Computed values

compound & symmetry & case & method & remark & quadrupole coupling eQVzz/h of ⁴⁷Ti [MHz] \\
\hline
rutile TiO2 & P42/mnm & Os on Ti's site, charge +2, spin 1, about C2h symmetry, nucleus: Ti with 6 O at 1.90 to 2.10 Å, 3.65 Å from the atom with the most spin, mean of 2 alike & PBEsol on HSE06 geometries & not checked against measurements; the sign means little, as η is near 1 & -20.0 \\
polar orthorhombic HfO2 & Pca2_1, No. 29 & pair made of a substitutional titanium impurity at the hafnium site and a vacant oxygen site (Ti_Hf–Va_O), charge -1, spin 1/2, on the O site with 4 Hf at a mean 2.18 Å, about C1 symmetry, nucleus: Ti with 6 O at 1.99 to 2.56 Å, part of the defect and with the most spin & PBEsol on HSE06 geometries & not checked against measurements; the electron may be partly the host's own & 28.3 \\
antiferrodistortive SrTiO3 & - & substitutional ruthenium impurity at the titanium site (Ru_Ti), charge 0, spin 1, about C1 symmetry, nucleus: Ti with 6 O at 1.87 to 2.04 Å, 3.92 Å from the atom with the most spin & DD-PBE0 on HSE06 geometries & not checked against measurements; some of the distortion may be the host's own & 11.4 \\